Calculated properties

[ωB97M-V//ωB97X-D3(BJ)] gas-phase dissociative electron attachment e⁻ + Zr(SiH3)(OMe)3 → Zr(OMe)3⁻ + SiH3 (remark: not checked against measurements): thermochemical threshold at 0 K = 2.43 eV
[PBE0-D3(BJ)//ωB97X-D3(BJ)] the gas-phase dissociative electron attachment e⁻ + Mo(CO)2(N2) → Mo(CO)2⁻ + N2 (remark: not checked against measurements): thermochemical threshold at 0 K = 0.11 eV
[ωB97M-V//ωB97X-D3(BJ)] bond cleavage in gaseous RuFCl3⁻ yielding RuFCl2⁻ and a neutral Cl atom (remark: not checked against measurements): dissociation energy at 0 K = 3.10 eV
[optB88-vdW on rev-vdW-DF2 geometries] clean Ru(0001), ordered monolayer of the phosphonic acid C8H19O3P (R-PO(OH)2 → RPO3* + H2, R = octyl), 4.54 molecules per nm², 2 per cell (remark: not checked against measurements; noisy by about 0.05 eV): work function Φ of the uncoated substrate = 5.32 eV
[rev-vdW-DF2] single molybdenum adatom on the hydrogen-terminated (110) surface of silicon (one hydrogen atom per top-layer atom), including any reaction with the surface (remark: the same calculation in r2SCAN+rVV10 missed its lab check; it reacts with the surface, and a lower structure may well be missing): energy released on adsorbing a free atom from vacuum (positive if exothermic) = 3.69 eV
[rev-vdW-DF2] CH3NH2/Ni(111): shortest N-Ni distance (adsorbate N, surface Ni) = 2.02 Å, C–H bond length in the adsorbate = 1.10 Å, C–N bond length in the adsorbate = 1.48 Å, N–H bond length in the adsorbate = 1.03 Å
[RPBE on r²SCAN geometries] W atom occupying an Nb site in amorphous NbN, mean over sites (remark: not checked against measurements; a learned potential made the glass; sites were chosen for an easy hop of the host's atom): E_bind to an adjacent Nb vacancy (> 0 for attraction) = -0.05 eV
[DFT-r2SCAN] polar orthorhombic (Pca21) HfO2 with Ni on 3.12% of the cation sites and compensating vacancies on 1.56% of the O sites, stress-free, one quasi-random Hf31NiO63 cell, single domain, axis 1 the long one and 3 along the polarization as counted from fluorite (remark: not checked against measurements): piezoelectric constant e33 = -1.16 C/m2, piezoelectric constant e31 = -1.68 C/m2, piezoelectric constant e32 = -1.37 C/m2, piezoelectric constant e15 = -0.28 C/m2, piezoelectric constant e24 = 0.58 C/m2
[PBEsol on HSE06 geometries] MgO in No. 225, Vac_{O}–Vac_{O} pair, charge +1, spin 1/2, about D2h symmetry, nucleus: Mg with 4 O at 2.05 to 2.11 Å, 3.03 Å from the atom with the most spin, mean of 2 alike: magnesium-25 quadrupole coupling constant eQV_zz/h = 3.85 MHz, Voronoi spin population of the atom = 0.075 electrons
[ωB97M-V//PBE0-D3(BJ)] gas-phase reaction GeCl3(dmp) → GeCl3 + dmp, dmp: 3-dimethylaminopropyl (remark: not checked against measurements): bond strength as the dissociation enthalpy at T = 298 K = 332.5 kJ mol⁻¹, Gibbs free energy of reaction at 298 K and 1 bar = 268 kJ mol⁻¹, Gibbs free energy of reaction at 500 K and 1 bar = 223 kJ mol⁻¹, Gibbs free energy of reaction at 700 K and 1 bar = 178 kJ mol⁻¹
[r²SCAN with spin–orbit coupling + Boltzmann transport with a constant mean free path] YPd2Ga in Pnma, r2SCAN structure, axes c < b < a (remark: the same calculation in r2SCAN missed its lab check): apparent carrier concentration from the magnitude of the mean Hall coefficient at 295 K = 2.02 ×10²² cm⁻³, μ_Hall/ℓ (T = 295 K, MFP ℓ in nm) = 1.83 cm²/(V s)
[optB86b-vdW] an antiparallel bilayer of PtS2 on HfS2 in AbC BaC stacking, sites lettered from the bottom, anions in capitals, strained to a common lattice (remark: not checked against measurements): electrostatic potential step Δφ across the slab (vacuum above minus below) = -189.3 mV, ω_shear (rigid layers) = 14.2 cm-1, interlayer breathing mode frequency in the rigid-layer approximation = 29.1 cm-1
[one-shot HSE06 on r²SCAN+rVV10 orbitals and geometries] unsupported (111) nanosheet comprising 4 cationic layers of orthorhombic Pca21-Hf0.5Zr0.5O2, polar axis c, Hf and Zr in alternate planes, bare (remark: not checked against measurements; the k-mesh can miss a band edge): χ (bulk CBM, P⁺ surface) = 1.52 eV, electron affinity E_vac − E_C (bulk E_C, surface with negative bound polarization charge) = 3.02 eV
[r²SCAN+rVV10] layered hexagonal phase of Al0.75Sc0.25N with a gallium cation fraction of 16.7%, constrained to stay flat, clamped to the wurtzite phase's (0001) plane at +3% biaxial strain, one quasi-random Al28Sc12Ga8N48 cell: effective CN of N = 4.1, mean bond length around N = 1.960 Å
[RPBE-D3//r²SCAN+rVV10] Al(CH3)2Cl/NiO(100) (clean surface), coverage 0.73 per nm², intact (remark: not checked against measurements; no Hubbard U; counts from the monomer, though the vapour can be largely dimers): E_ad (negative values indicate attraction to the surface) = -2.20 eV
[HSE06 (relaxed in HSE06)] hydrogen interstitial defect in a-In-Zn-O, In/Zn = 1/2, 156-atom sample no. 7, Fermi level at the conduction band minimum, against ½H2 (remark: a learned potential made the glass; not checked against measurements; corrected for the glass's own relaxation): E_form (q = +1, most stable site) = -1.22 eV
[scalar-relativistic PBE0] an isolated pair of neutral Cu and I atoms, lowest electronic state found, spin-unrestricted (remark: unlike r2SCAN's): net number of unpaired electrons at 0.3 Å = 2, net number of unpaired electrons at 0.4 Å = 2, net number of unpaired electrons at 0.6 Å = 0.00
[r²SCAN + Boltzmann transport with a constant mean free path] β-V2H in No. 12, r2SCAN structure, axes b < a < c (remark: this method missed its lab check; the lattice has imaginary phonons at 295 K in one or more functionals): directional mean of the ordinary Hall coefficient for ω_cτ ≪ 1 at 295 K (R_H < 0 for electrons) = 1.54 ×10⁻¹⁰ m³/C
[optB88-vdW//PBE0-D3(BJ)] gas-phase reaction Al(CH3CH(CH2)CH3)2I → Al(CH3CH(CH2)CH3)2 + I (remark: not checked against measurements): molar reaction enthalpy at 298 K = 347.7 kJ mol⁻¹
[r²SCAN+rVV10] tBuNH2 adsorbed on bare Rh(111), coverage 1.01 per nm², intact: shortest adsorbate–surface N–Rh distance = 2.14 Å, largest Δd(C-N) on adsorption = 0.028 Å, largest Δd(C-H) on adsorption = 0.012 Å
[ωB97X-D3(BJ)] gaseous WPhF5, name: pentafluoro(phenyl)tungsten: centre-to-ligand W–C distance = 2.103 Å, shortest distance from the central tungsten atom to a ligand fluorine atom = 1.842 Å, longest W–F distance from the central atom to a ligand = 1.872 Å, minimum bond angle θ(C–W–F) = 82 deg, widest C–W–F angle = 159 deg, smallest F–W–F valence angle = 83 deg
[RPBE ΔSCF on r²SCAN+rVV10 geometries] clean Mo(110), F atom (bonded to N; one of 3 alike) of intact adsorbed NF3, coverage 0.89 per nm² (remark: not checked against measurements; at best metastable, as a reacted form is lower): F 1s core-electron binding energy shift (ΔCEBE) relative to F bound to N in an isolated NF3 molecule once the adsorbate-free substrate's work function is added = -4.22 eV
[optB86b-vdW] AbA-BcB-stacked bilayer of Janus MoSSe (S-Mo-Se, bottom to top) on WSe2, sites lettered from the bottom, anions in capitals, strained to a common lattice (remark: not checked against measurements): electrostatic potential step Δφ across the slab (vacuum above minus below) = 532.7 mV, ω_shear (rigid layers) = 18.8 cm-1, interlayer breathing mode frequency in the rigid-layer approximation = 29.7 cm-1
[transition-state theory on optB88-vdW//r²SCAN+rVV10] amorphous Si3N4 film surface with NH2 and NH site densities of 4.3 and 4.3 nm⁻², respectively, reaction N-H* + Ru(EtCp)2 → N-Ru(EtCp)* + EtCpH (Ru(EtCp)2 = bis(ethylcyclopentadienyl)ruthenium) at a full inhibitor layer of benzoic acid (bound by PhCOOH + NH2* → C7H5O2* + NH3; 4.3 per nm²), 1.16 nm² cell, gas at 10 Pa (remark: not checked against measurements; from a constrained structure, not a true saddle; its edge-sharing tetrahedra may be unusually reactive; one patch of a glass that a learned potential made; the final products' energy is unknown; the slab has a lower form; with estimated vibrations): lg(r_net / s⁻¹) per site, competing pathways excluded, T = 150 °C = -109.2, lg(r_net / s⁻¹) per site, competing pathways excluded, T = 250 °C = -88.6, lg(r_net / s⁻¹) per site, competing pathways excluded, T = 350 °C = -74.6
[DFT-PBEsol] W in No. 229, substitutional Bi (W site) at the 1/2⟨111⟩ dislocation of screw character, Burgers vector 1/2⟨111⟩, line along ⟨111⟩, one defect per 8.2 Å of line (remark: the same calculation in r2SCAN missed its lab check): defect–dislocation binding energy, positive for attraction = 1.12 eV
[CCSD(T)//ωB97X-D3(BJ)] gas-phase dissociative electron attachment e⁻ + 4-FC6H4NH2 → C6H5FN⁻ (SMILES [NH]c1ccc(F)cc1) + H, parent molecule: 4-fluoroaniline (remark: not checked against measurements): thermochemical threshold at 0 K = 2.20 eV
[ωB97M-V//PBE0-D3(BJ)] gas-phase reaction InCl(NMe2)2 → InCl(NMe2) + NMe2 (remark: not checked against measurements; a structure keeps a stray imaginary mode): bond strength as the dissociation enthalpy at T = 298 K = 220.4 kJ mol⁻¹, Gibbs free energy of reaction at 298 K and 1 bar = 157 kJ mol⁻¹, Gibbs free energy of reaction at 500 K and 1 bar = 113 kJ mol⁻¹, Gibbs free energy of reaction at 700 K and 1 bar = 70 kJ mol⁻¹
[PW6B95-D3(BJ)//ωB97X-D3(BJ)] the gas-phase addition MoOF4 + H2 → MoH(OH)F4 (remark: not checked against measurements): enthalpy of the singlet transition state relative to the separated reactants at 298 K = 226.0 kJ mol⁻¹
[RPBE//PBE0-D3(BJ)] gas-phase reaction O3 → O2 + O (remark: not checked against measurements): molar reaction enthalpy at 298 K = 134.7 kJ mol⁻¹
[DFT-HSE06] Bi2Pd2Sr in No. 129, r2SCAN structure (remark: without dispersion, so weakly bound layers or chains may lie too far apart): ⟨v_F⟩ = 7.07 ×10⁵ m/s
[PBEsol ΔSCF on r²SCAN+rVV10 geometries] gaseous bis(cyclopentadienyl)dimethylzirconium (ZrCp2Me2), C atom (bonded to H, 2 C and Zr; one of 10 alike), isolated molecule (remark: its lab check passed, but lacked some of these elements): E_B(C 1s) (E_vac = 0, calibrated to one experimental line) = 290.19 eV, shift in C 1s core ionisation energy relative to carbon attached to 4 H in CH4 gas = -0.65 eV
[HSE06 on r²SCAN geometries] amorphous In-Ga-Zn oxide (In:Ga:Zn = 2:1:2), O atom (bonded to 1 In and 2 Zn; to 2 In and 1 Zn without the defect; 2.83 Å from the defect) at an O vacancy holding two H (charge 0; as two H on metals; the missing O was bonded to 1 In, 1 Ga and 2 Zn; nearest metals Zn at 2.0 Å, Zn at 2.0 Å, Ga at 2.5 Å, In at 2.8 Å and Zn at 3.1 Å) (remark: such values missed their lab check; a learned potential made the glass; includes a lasting rearrangement of the glass): ¹⁷O quadrupolar coupling constant C_Q = 3.77 MHz